Computed values

Q: What does r2SCAN+rVV10 give for a gain peak (mostly the antisymmetric C-H stretch of CH3 bonded to C) in the infrared difference spectrum (after less before, reacting groups only, field normal to the surface, 20 cm-1 line width) of the step Si-H* + Hf(NEtMe)4 → Si-NEtMe* + HfH(NEtMe)3 on H-saturated Si(100)-2×1 (two H per dimer, one on each Si) (A$_{cell}$ = 1.2 nm²) (remark: not checked against measurements; this method's intensities are noisy on Si and Ge, and weak ones by twofold or more; the product may have lower forms)?
A: The gain in integrated IR intensity per cell, taken as that of one line of matching height is 13 km/mol.

Task: estimate the r2SCAN+rVV10 result for a gain peak (mostly the umbrella of CH3 bonded to Si) in the infrared difference spectrum (after less before, reacting groups only, field normal to the surface, 20 cm-1 line width) of the step O-H* + SiMe3Cl → O-SiMe3* + HCl on amorphous SiO2 with 4.1 OH per nm² (1.5 nm² cell) (remark: not checked against measurements; one small patch, and a learned potential made the glass; the product may have lower forms).
Answer: gain in integrated IR intensity per cell, taken as that of one line of matching height 21 km/mol